Calculated properties

RPBE//rev-vdW-DF2 predicts that Ni(CH3CH(CH3)NC(CH3)NC(CH3)CH3)(iPr-amd) adsorbed on Ni-terminated δ-Ni2Si(100) (axes b < a < c) (iPr-amd: N,N'-diisopropylacetamidinate) (remark: the same calculation in rev-vdW-DF2 missed its lab check; some starts fell apart, so it may be short-lived) has a formation energy referenced to solid Ni and gas-phase CH<sub>4</sub>, NH<sub>3</sub> and H<sub>2</sub> of 18.52 eV.

RPBE + defect scattering theory predicts that a substitutional Re dopant in Ru (space group P6<sub>3</sub>/mmc) has a Tr(Δρ<sub>0</sub>)/(3c) (c → 0) of 0.681 μΩ cm per at.%.

HSE06 gives W at the Al position in zinc blende AlP (space group F-43m) a full width at half maximum of the emission band at 300 K for hole capture at charge 0 of 0.28 eV.

optB88-vdW//PBE0-D3(BJ) gives the gas-phase reaction HCHO → HCO + H (remark: not checked against measurements) an enthalpy of reaction at 298 K of 359.7 kJ/mol.

r2SCAN predicts that the C_i-H_i defect pair in Ir (space group Fm-3m) (supercell with 108 lattice sites) has a C–H separation in the most stable configuration found of 4.70 Å.

RPBE//rev-vdW-DF2 predicts that the reaction Mo(CH2CHCH2)Cp(CO)2* → Mo(CH2CHCH2)Cp(CO)* + CO* on Mo(110) precovered with 4.6 H per nm² (lateral cell area: 1.75 nm²) (remark: a bond is so stretched that an adsorbate may be little more than its pieces; an adsorbed state may be short-lived) has an activation barrier relative to the adsorbed reactant of 0.32 eV.

scalar-relativistic r2SCAN gives an isolated pair of neutral In and La atoms (lowest electronic state found, the interaction energy over the bare nuclei's repulsion) (remark: not checked against measurements; r2SCAN's free La atom has a configuration that isn't the lowest in CCSD(T)) a ratio of the interatomic potential to the unscreened nuclear Coulomb repulsion at 1.8 Å of 0.000615, a ratio of the interatomic potential to the unscreened nuclear Coulomb repulsion at 2 Å of 0.000290, a ratio of the interatomic potential to the unscreened nuclear Coulomb repulsion at 2.2 Å of 0.000109, a ratio of the interatomic potential to the unscreened nuclear Coulomb repulsion at 2.4 Å of 8.05e-06, a ratio of the interatomic potential to the unscreened nuclear Coulomb repulsion at 2.6 Å of -6.53e-05 and a ratio of the interatomic potential to the unscreened nuclear Coulomb repulsion at 2.8 Å of -0.000108.

r2SCAN predicts that the (111) coherent twin boundary in InP (space group F-43m) (ortho-twin, ε<sub>∥</sub> = −2% (biaxial)) (remark: not checked against measurements) has a planar fault energy of 5.7 mJ/m².

rev-vdW-DF2 gives the reaction 1/2 [Ta(CH3O)5]2(g) + 14 AlH(CH3)2(g) → Al3Ta(s) + 5 Al(CH3O)(CH3)2(g) + 6 Al(CH3)3(g) + 7 H2(g) (remark: this method missed its lab check, putting depositions too far uphill) a reaction energy (electronic) of -7.30 eV, a Gibbs free energy of reaction at 200 °C and 1 bar partial pressure of each gas of -8.22 eV, a Gibbs free energy of reaction at 300 °C and 1 bar partial pressure of each gas of -8.48 eV and a Gibbs free energy of reaction at 400 °C and 1 bar partial pressure of each gas of -8.72 eV.

HSE06 gives N-substituted o-Hf<sub>0.5</sub>Zr<sub>0.5</sub>O<sub>2</sub> (Pca2₁, polar) with N on 6.25% of anion sites and compensating vacancies on 3.12% of O sites (stress-free, one Hf<sub>16</sub>Zr<sub>16</sub>O<sub>58</sub>N<sub>4</sub> SQS, monodomain, 1 = long axis, 3 = polarization direction with fluorite as the nonpolar reference) (remark: not checked against measurements) an elastic tensor component C<sub>11</sub> of 344 GPa, an elastic tensor component C<sub>22</sub> of 429 GPa, an elastic tensor component C<sub>33</sub> of 425 GPa, an elastic tensor component C<sub>23</sub> of 139 GPa, an elastic tensor component C<sub>13</sub> of 99 GPa and an elastic tensor component C<sub>12</sub> of 134 GPa.

HSE06 on r2SCAN geometries predicts that an In atom (bonded to 6 O; 2.87 Å from the defect) at interstitial H (charge -1; as a hydroxyl; nearest metals In at 2.6 Å, In at 2.7 Å, In at 2.8 Å, In at 2.9 Å and In at 2.9 Å) in non-crystalline In<sub>2</sub>O<sub>3</sub> (remark: such values missed their lab check, which had only other elements; a learned potential made the glass; it may ionize in a larger cell; metals trap two of the electrons, and in HSE06 such forms are almost never as stable as charge +1; includes a lasting rearrangement of the glass) has a ¹¹⁵In quadrupole coupling C_Q (eQV_zz/h) of 141 MHz.

B2GP-PLYP-D3(BJ)//ωB97X-D3(BJ) predicts that the gas-phase dissociative electron attachment e⁻ + SnMe3(GeH3) → SnMe2(GeH3)⁻ + CH3 (remark: not checked against measurements) has an E<sub>th</sub> (thermochemical, 0 K) of 0.85 eV.